DFT-PBEsol predicts that monoclinic indium tantalate(001) surface (space group C2/m) (13.2 Å thick layer) has a surface energy γ of 1.09 J/m^2.